Computed values

At the rev-vdW-DF2 level, acetylacetone (enol) adsorbed on bare RuO2(110) (coverage 0.85 per nm², intact) (remark: at best metastable, as a reacted form is lower in r2SCAN+rVV10) shows a shortest bond length between an C atom of the adsorbate and an O atom of the surface of 1.37 Å. According to r2SCAN+rVV10, adsorbed CF on alpha-cristobalite SiO<sub>2</sub>(101), 4.9 single SiOH/nm² (coverage 0.61 per nm², intact) (remark: at best metastable, as a reacted form is lower in r2SCAN+rVV10) has a shortest bond length between an C atom of the adsorbate and an O atom of the surface of 2.02 Å and a largest Δd(C-F) on adsorption of 0.017 Å.